Computed values

| compound | space group | theory | magnetic moment [μB/atom] |
|---|---|---|---|
| NaNbMoB6 | R3m, no. 160 | r²SCAN | 0.00 |
| spinel cadmium aluminate | - | HSE06 | 0.00 |
| Cs2Au | I4/mmm, no. 139 | r²SCAN+rVV10 | 0.00 |
| Li6BaPd | Immm, no. 71 | r²SCAN | 0.00 |